CuRhI6 in C2/m by r2SCAN+D3(BJ) -> density of states within about 0.2 eV of the Fermi level 0.655 states/eV per atom
Mn4SSe2Te in Pmm2, at 2 GPa by PBEsol -> density of states within about 0.2 eV of the Fermi level 0.703 states/eV per atom, spin polarisation near the Fermi level -32.42 %, largest spin moment on one atom 4.120 μB
Ba$_2$LaCoO$_6$ in Fm$\bar{3}$m, No. 225 by r2SCAN+SOC -> density of states within about 0.2 eV of the Fermi level 0.531 states/eV per atom, largest spin moment on one atom 1.479 μB, largest orbital moment on one atom, in size 0.089 μB
Au2CuBi in P4/mmm by AM05 -> density of states within about 0.2 eV of the Fermi level 0.298 states/eV per atom, mean Fermi velocity 8.354 10⁵ m/s
Au$_4$AgSb in Cmmm, No. 65 by r²SCAN -> density of states within about 0.2 eV of the Fermi level 0.301 states/eV per atom
LaCoZn$_3$ in Pm$\bar{3}$m, No. 221, at p = 10 GPa by WC -> density of states within about 0.2 eV of the Fermi level 0.757 states/eV per atom, largest spin moment on one atom 0.000 μB
Cu$_3$AgIn$_5$ in I$\bar{4}$m2, No. 119 by vdW-DF2 -> density of states within about 0.2 eV of the Fermi level 0.333 states/eV per atom
Rh (metallic rhodium) in Fm$\bar{3}$m, No. 225, under uniaxial strain of +2% in the [110] direction by LDA (VWN) -> density of states within about 0.2 eV of the Fermi level 1.355 states/eV per atom, mean Fermi velocity 5.935 10⁵ m/s